First-principles data

HSE06 on r2SCAN geometries gives an In atom (bonded to 6 O; 2.87 Å from the defect) at interstitial H (charge -1; as H on metal; nearest metals In at 1.8 Å, Zn at 1.9 Å, Zn at 2.1 Å, In at 2.9 Å and In at 2.9 Å) in indium zinc oxide (amorphous, 1 In per 2 Zn) (remark: such values missed their lab check, which had only other elements; a learned potential made the glass; usually not the lowest form at this charge; the sign means little, as η is near 1) a quadrupole coupling C_Q of ¹¹⁵In of 106 MHz.
LAK on r2SCAN geometries gives an In atom (bonded to 6 O; 2.71 Å from the defect) at interstitial H (charge +1; as a hydroxyl; nearest metals Ga at 2.4 Å, In at 2.6 Å, In at 2.7 Å, In at 2.9 Å and Ga at 3.1 Å) in amorphous In-Ga oxide (In:Ga = 1:2) (remark: such values missed their lab check, which had only other elements; a learned potential made the glass) a quadrupole coupling C_Q of ¹¹⁵In of 207 MHz.
r2SCAN predicts that an In atom (bonded to 6 O; 2.20 Å from the defect) at an O vacancy (charge +2; the missing O was bonded to 3 In and 1 Ga; nearest metals In at 2.1 Å, In at 2.2 Å, In at 2.6 Å, Ga at 2.6 Å and In at 3.6 Å) in amorphous In-Ga oxide (In:Ga = 3:1) (remark: such values missed their lab check, which had only other elements; a learned potential made the glass) has a quadrupole coupling C_Q of ¹¹⁵In of 152 MHz and a field-gradient asymmetry η of 0.44.
r2SCAN predicts that an In atom (bonded to 5 O; 3.07 Å from the defect) at an O vacancy holding two H (charge +2; as one H on metal and a hydroxyl; the missing O was bonded to 3 In; nearest metals In at 1.9 Å, In at 2.2 Å, In at 2.7 Å, In at 3.1 Å and In at 3.3 Å) in indium zinc oxide (amorphous, 5 In per 1 Zn) (remark: such values missed their lab check, which had only other elements; a learned potential made the glass; the sign means little, as η is near 1) has a quadrupole coupling C_Q of ¹¹⁵In of -216 MHz and a field-gradient asymmetry η of 0.92.
r2SCAN predicts that an In atom (bonded to 4 O; to 5 O without the defect; 2.28 Å from the defect) at an O vacancy (charge 0; the missing O was bonded to 2 In and 2 Zn; nearest metals Zn at 1.5 Å, In at 1.9 Å, In at 2.3 Å, Zn at 2.3 Å and Zn at 3.5 Å) in a-In–Ga–Zn–O with cation ratio In:Ga:Zn = 3:1:1 (remark: such values missed their lab check, which had only other elements; a learned potential made the glass; it may ionize in a larger cell) has a quadrupole coupling C_Q of ¹¹⁵In of -265 MHz and a field-gradient asymmetry η of 0.81.
LAK on r2SCAN geometries predicts that an In atom (with a share of the trapped electrons; neighbours O at 2.06, 2.14, 2.15 and 2.45 Å; nearest metal In at 2.85 Å; 2.05 Å from the defect) at an O vacancy (charge 0; the missing O was bonded to 3 In and 1 Zn; nearest metals In at 2.1 Å, In at 2.1 Å, Zn at 2.6 Å, In at 2.9 Å and Zn at 3.7 Å) in a-In–Ga–Zn–O with cation ratio In:Ga:Zn = 10:1:1 (remark: such values missed their lab check, which had only other elements; a learned potential made the glass; the sign means little, as η is near 1) has a quadrupole coupling C_Q of ¹¹⁵In of 173 MHz and a field-gradient asymmetry η of 0.91.
LAK on r2SCAN geometries predicts that an In atom (bonded to 5 O; 3.85 Å from the defect) at interstitial H (charge +1; as a hydroxyl; nearest metals In at 2.6 Å, In at 2.6 Å, In at 2.6 Å, In at 2.7 Å and Zn at 2.8 Å) in indium zinc oxide (amorphous, 2 In per 1 Zn) (remark: such values missed their lab check, which had only other elements; a learned potential made the glass; includes a lasting rearrangement of the glass) has a quadrupole coupling C_Q of ¹¹⁵In of 187 MHz.
LAK on r2SCAN geometries predicts that an In atom (bonded to 6 O; to 7 O without the defect; 3.96 Å from the defect) at an O vacancy with one H 2.7 Å away (charge -1; as H on metal; the missing O was bonded to 1 In and 3 Zn; the metals nearest to the vacant site are Zn at 1.6 Å, Zn at 1.8 Å, In at 2.0 Å, Zn at 2.2 Å and Zn at 3.1 Å) in amorphous In-Ga-Zn oxide (In:Ga:Zn = 5:1:6) (remark: such values missed their lab check, which had only other elements; a learned potential made the glass; it may ionize in a larger cell; metals trap two of the electrons, and in HSE06 such forms are almost never as stable as charge +1) has a quadrupole coupling C_Q of ¹¹⁵In of 210 MHz.
r2SCAN predicts that an In atom (bonded to 5 O and 1 H; to 6 O without the defect; 2.00 Å from the defect) at an O vacancy holding one H (charge -1; as H on metal; the missing O was bonded to 2 In and 2 Zn; nearest metals In at 2.2 Å, In at 2.3 Å, Zn at 2.4 Å, Ga at 2.9 Å and Zn at 3.0 Å) in amorphous In-Ga-Zn oxide (In:Ga:Zn = 2:1:3) (remark: such values missed their lab check, which had only other elements; a learned potential made the glass; it may ionize in a larger cell; metals trap two of the electrons, and in HSE06 such forms are almost never as stable as charge +1) has a quadrupole coupling C_Q of ¹¹⁵In of -168 MHz and a field-gradient asymmetry η of 0.49.
HSE06 on r2SCAN geometries predicts that an In atom (neighbours O at 2.08, 2.10, 2.14 and 2.30 Å; H at 1.88 Å; nearest metal In at 3.29 Å; 1.88 Å from the defect) at an O vacancy holding two H (charge +2; as one H on metal and a hydroxyl; the missing O was bonded to 3 In; nearest metals In at 2.2 Å, In at 2.3 Å, In at 2.4 Å, In at 3.2 Å and In at 3.2 Å) in glassy In2O3 (remark: such values missed their lab check, which had only other elements; a learned potential made the glass) has a quadrupole coupling C_Q of ¹¹⁵In of 380 MHz and a field-gradient asymmetry η of 0.26.
r2SCAN gives an In atom (bonded to 6 O; 3.66 Å from the defect) at an O vacancy holding one H (charge -1; as H on metal; the missing O was bonded to 4 In; nearest metals In at 1.6 Å, In at 2.0 Å, In at 2.3 Å, In at 2.7 Å and In at 3.8 Å) in a-In–Ga–Zn–O with cation ratio In:Ga:Zn = 4:1:1 (remark: such values missed their lab check, which had only other elements; a learned potential made the glass; it may ionize in a larger cell; metals trap two of the electrons, and in HSE06 such forms are almost never as stable as charge +1) a quadrupole coupling C_Q of ¹¹⁵In of 146 MHz and a field-gradient asymmetry η of 0.57.
HSE06 on r2SCAN geometries predicts that an In atom (bonded to 5 O; 3.82 Å from the defect) at interstitial H (charge +1; as a hydroxyl; nearest metals Ga at 2.4 Å, In at 2.6 Å, Ga at 2.9 Å, In at 2.9 Å and In at 3.1 Å) in amorphous In-Ga oxide (In:Ga = 2:1) (remark: such values missed their lab check, which had only other elements; a learned potential made the glass) has a quadrupole coupling C_Q of ¹¹⁵In of 177 MHz.
LAK on r2SCAN geometries gives an In atom (bonded to 6 O; 3.69 Å from the defect) at an O vacancy holding one H (charge -1; as H on metal; the missing O was bonded to 1 In and 2 Zn; nearest metals Zn at 1.8 Å, In at 1.9 Å, Zn at 1.9 Å, In at 3.1 Å and Ga at 3.5 Å) in a-In–Ga–Zn–O with cation ratio In:Ga:Zn = 3:1:2 (remark: such values missed their lab check, which had only other elements; a learned potential made the glass; it may ionize in a larger cell; metals trap two of the electrons, and in HSE06 such forms are almost never as stable as charge +1) a quadrupole coupling C_Q of ¹¹⁵In of -253 MHz.
LAK on r2SCAN geometries gives an In atom (bonded to 6 O; to 5 O without the defect; 3.18 Å from the defect) at interstitial H (charge -1; as a hydroxyl; nearest metals In at 2.7 Å, In at 2.9 Å, Ga at 3.1 Å, Ga at 3.2 Å and In at 3.2 Å) in a-In–Ga–Zn–O with cation ratio In:Ga:Zn = 1:2:1 (remark: such values missed their lab check, which had only other elements; a learned potential made the glass; metals trap two of the electrons, and in HSE06 such forms are almost never as stable as charge +1; includes a lasting rearrangement of the glass) a quadrupole coupling C_Q of ¹¹⁵In of 200 MHz.
HSE06 on r2SCAN geometries predicts that an In atom (bonded to 5 O at 2.04 to 2.26 Å) (the higher in coupling of 2 such) in indium gallium oxide (amorphous, 1 In per 1 Ga) (undefected host, quenched structure no. 6) (remark: such values missed their lab check, which had only other elements; a learned potential made the glass; the sign means little, as η is near 1) has a quadrupole coupling C_Q of ¹¹⁵In of 228 MHz.
HSE06 on r2SCAN geometries gives an In atom (bonded to 5 O; to 6 O without the defect; 2.45 Å from the defect) at an O vacancy with one H 2.2 Å away (charge -1; as H on metal; the missing O was bonded to 1 In, 1 Ga and 2 Zn; the metals nearest to the vacant site are Zn at 1.4 Å, Ga at 1.5 Å, Zn at 2.0 Å, In at 2.4 Å and Zn at 3.4 Å) in a-In–Ga–Zn–O with cation ratio In:Ga:Zn = 4:2:3 (remark: such values missed their lab check, which had only other elements; a learned potential made the glass; it may ionize in a larger cell; metals trap two of the electrons, and in HSE06 such forms are almost never as stable as charge +1; the sign means little, as η is near 1) a quadrupole coupling C_Q of ¹¹⁵In of 286 MHz.